Computed values

Crystal & Symmetry & Case & Functional & DOS within ~0.4 eV of E$_{F}$ [states/eV per atom] \\
\hline
YSb$_{4}$Te$_{7}$ & No. 164 & Bi on the Sb site (3-fold site), 1 in 12 & r2SCAN+D3(BJ) & 0.392 \\